A W atom (bonded to 14 W at 2.71 to 3.20 Å; 4.4 Å into the electrode from the electrode's outer plane) in a stack of W(110)/a-HfO2/W(110) was studied in r²SCAN (remark: one small model of the interface; the stack has a lower, rebuilt form), where its q_Bader(W) in the ground state equals 0.00 e.

An O atom (neighbours Ga at 1.80 Å (which has 3 O), Zn at 1.94 Å (4 O), Zn at 2.00 Å (5 O); 3.05 Å from the defect) at an O vacancy (charge +1; the missing O was bonded to 2 Ga and 1 Zn; nearest metals Ga at 1.4 Å, Ga at 1.7 Å, Zn at 2.6 Å, Zn at 3.1 Å and Zn at 3.2 Å) in a-Ga-Zn-O (cation ratio Ga:Zn = 1:5) was studied in r²SCAN (remark: not checked against measurements; a learned potential made the glass; the structure isn't a minimum in HSE06; this form is never the stable one in HSE06), where its A_iso(¹⁷O) equals -18.1 MHz, its smallest-magnitude principal value of the ¹⁷O hyperfine tensor equals -5.2 MHz, its intermediate-magnitude ¹⁷O A-tensor principal component equals -5.4 MHz and its largest-magnitude ¹⁷O A-tensor principal component equals -43.8 MHz.

Within r2SCAN + transition-state theory with a kT/h prefactor, ordinary oxygen site in the vicinity of the interface of amorphous Al2O3 on amorphous InGa3Zn2O8 (6.5 Å into the amorphous InGa3Zn2O8 from interface 2, total charge +1, reaction: O-H → H on another O, sought towards the channel's middle) (remark: one path at one site in one model; not checked against measurements) is found to have a log10 of the ZPE-corrected reverse rate constant in s⁻¹ at 125 °C of 9.1 and a log10 of the ZPE-corrected reverse rate constant in s⁻¹ at 400 °C of 10.9.

Within r2SCAN+rVV10, HfCl4 on unpassivated amorphous Al2O3 (0.90 intact molecules per nm²) (remark: not checked against measurements; one small patch, and a learned potential made the glass; at best metastable, as a reacted form is lower in r2SCAN+rVV10) is found to have an adsorption energy, defined as E(adsorbate/surface) − E(surface) − E(free adsorbate) of -3.08 eV.

Within HSE06, the (Sn_{Si}–Zn_{Si}) defect complex in Si (elemental silicon) (charge -1, spin 1/2, about C3v symmetry, nucleus: Sn with 3 Si at 2.53 to 2.54 Å and 1 Zn at 2.66 Å, part of the defect and with the most spin) is found to have a net spin within the atom's Voronoi cell of 0.306 electrons, a l = 0 projected spin population in the atom's PAW sphere of 0.037 electrons, a net p-electron spin within the atom's projector augmented-wave sphere of 0.187 electrons and an atomic d spin population ρ_d (PAW sphere) of 0.001 electrons.

Within optB88-vdW//rev-vdW-DF2, the reaction chd* → cyclo[CH2CHCHCHCHCH]* + H* on Al-terminated RuAl(100) (chd: 1,3-cyclohexadiene) (remark: not checked against measurements) is found to have an energy of reaction with all species adsorbed separately of 0.06 eV.

Within r2SCAN+rVV10//rev-vdW-DF2, the reaction BBr3* → BBr2* + Br* on Mo(110) (remark: the same calculation in rev-vdW-DF2 missed its lab check; the saddle is mainly another motion than the bond's breaking; a reactant or product has no intact minimum) is found to have an activation energy from the adsorbed reactant of 0.06 eV and an E_a,app (from the gas-phase reactant) of -0.90 eV.

the gas-phase dissociative ionization e⁻ + RhCp(CO)(N2) → RhCp(CO) + N2⁺ + 2 e⁻ was studied in ωB97M-V//ωB97X-D3(BJ) (remark: not checked against measurements; a ground state's spin is unsure), where its thermochemical onset at 0 K equals 16.90 eV.